First-principles data

When neutral Ge on the Pd site in HfPdGe (No. 186) (36-site supercell) is calculated with DFT-HSE06, the mean density of states in a window of roughly ±0.4 eV centred on E_F is 0.236 states/eV per atom. We ran DFT-PBEsol on Zn substituting for Au in Ca5Au2Sn (No. 69) (on 1 of 8 sublattice sites) and found that its mean density of states in a window of roughly ±0.4 eV centred on E_F is 0.686 states/eV per atom. We ran vdW-DF2 on Sb substituting for S (site 1 of 4) in 6R-TaS2 (R3m) (1 in 16) (remark: doubtful: the cells may differ in a second way, such as a distortion that only some of them made, so their differences needn't come from the stated change) and found that its mean density of states in a window of roughly ±0.4 eV centred on E_F is 0.538 states/eV per atom. We ran MS0 on WMo (R3) and found that its mean density of states in a window of roughly ±0.4 eV centred on E_F is 0.501 states/eV per atom. We ran DFT-HSE06 on I substituting for Te (4-fold site) in SnAsTe3 (No. 2) (on 1 of 18 sublattice sites) and found that its mean density of states in a window of roughly ±0.4 eV centred on E_F is 0.295 states/eV per atom. We ran DFT (LDA) on neutral Ag on the Pt site in Mo6PtAg (No. 200) (32-site supercell) and found that its mean density of states in a window of roughly ±0.4 eV centred on E_F is 0.892 states/eV per atom. When YAlSi (No. 109) is calculated with DFT-PBEsol, the mean density of states in a window of roughly ±0.4 eV centred on E_F is 0.214 states/eV per atom. We ran optB88-vdW on Bi substituting for Te (site 4 of 4) in HfSnS2Te2 (No. 156) (on 1 of 12 sublattice sites) and found that its mean density of states in a window of roughly ±0.4 eV centred on E_F is 0.367 states/eV per atom.